With PET-OMat-S (machine-learned potential), we obtain for ordered Na<sub>0.5</sub>Li<sub>0.5</sub>Se<sub>0.5</sub>S<sub>0.5</sub> (space group P3m1) (remark: doubtful: the cell and its end members may not have kept one structure) an enthalpy of mixing ΔH<sub>mix</sub> from the P3m1 end members NaLiS<sub>2</sub> and NaLiSe<sub>2</sub> of 12.81 meV per atom.